crystal; system; method; remark; log10 of the per-bond transition state theory rate in s⁻¹ at 80 °C with 1 M preformed etchant complex
Si(GeH3)3-H + CH3CO3H + HF in water, oxidation at the Si-H bond (cluster model of SiGe); 1 mol dm⁻³ preassociated etchant, 3 further water molecules treated explicitly, oxidation in one elementary step; r2SCAN-D4/SMD//B3LYP-D4; "this method missed its lab check; the change with temperature is unreliable; another saddle is lower in this method"; -1.6